## Cs2 F5 Ga1 [Pnma, orthorhombic]
r2SCAN+rVV10 results
volume: 17.8 A^3/atom